DFT results

r2SCAN gives rhombohedral Al5As2P3 (R3m, no. 160) (-1.5% isotropic strain within the (0001) plane) an ε_⊥ (normal to the (0001) plane) of 0.767 %.
r2SCAN predicts that trigonal Zn3S2Te (P3m1, no. 156) (-0.5% isotropic strain within the (0001) plane) has an ε_⊥ (normal to the (0001) plane) of 0.316 %.
r2SCAN predicts that trigonal LaY2LuO6 (P3m1, no. 156) (-0.5% isotropic strain within the (0001) plane) has an ε_⊥ (normal to the (0001) plane) of 0.586 %.
r2SCAN predicts that rhombohedral Zr3TaC2N2 (R-3m, no. 166) (+3% isotropic strain within the (0001) plane) has an ε_⊥ (normal to the (0001) plane) of -1.944 %.
r2SCAN gives trigonal LaHfNbO6 (P-31c, no. 163) (-1% isotropic strain within the (0001) plane) an ε_⊥ (normal to the (0001) plane) of 1.253 %.
r2SCAN predicts that rhombohedral ScAl3N4 (R3m, no. 160) (-0.75% isotropic strain within the (0001) plane) has an ε_⊥ (normal to the (0001) plane) of 0.316 %.
r2SCAN gives trigonal Zr4Si2CN (P-3m1, no. 164) (-1.5% isotropic strain within the (0001) plane) an ε_⊥ (normal to the (0001) plane) of 1.288 %.
r2SCAN gives trigonal SnSi2 (P3m1, no. 156) (+3.6% isotropic strain within the (0001) plane) an ε_⊥ (normal to the (0001) plane) of -1.437 %.
r2SCAN+D3(BJ) predicts that 3R-MoSe2 (R3m) (-1.2% biaxial strain in the (0001) plane) has an ε_⊥ (normal to the (0001) plane) of 0.725 %.
r2SCAN predicts that PbSnS2 (R-3m) (+1.5% biaxial strain in the (0001) plane) has an ε_⊥ (normal to the (0001) plane) of -1.610 %.
HSE06+D3 predicts that CdI2-type SiS2 (P-3m1, no. 164) (-1.5% isotropic strain within the (0001) plane) has an ε_⊥ (normal to the (0001) plane) of 0.436 %.
r2SCAN predicts that trigonal SrZnCdF6 (P312, no. 149) (+2% isotropic strain within the (0001) plane) has an ε_⊥ (normal to the (0001) plane) of -3.275 %.